crystal; symmetry; case; method; remark; ²⁷Al Fermi contact coupling A_iso [MHz]; axial part b of the aluminum-27 hyperfine interaction (A∥ = A_iso + 2b) [MHz]
2H-aluminum nitride; -; Ca_{Al}-Ge_{Al} complex, charge -1, spin 1/2, about C1 symmetry, nucleus: Al with 4 N at 1.81 to 1.92 Å, 3.28 Å from the atom with the most spin; DD-PBE0 on HSE06 geometries; "this charge is never the stable one; the isotropic part lacks core polarization"; 15.7; 1.63
alpha-Al2O3; R-3c; Y on Al's site next to interstitial O, charge -1, spin 1/2, about C1 symmetry, nucleus: Al with 7 O at 1.85 to 2.13 Å, 2.0 Å from the atom with the most spin; r2SCAN on HSE06 geometries; "this charge is never the stable one; the isotropic part lacks core polarization"; -23.9; -0.85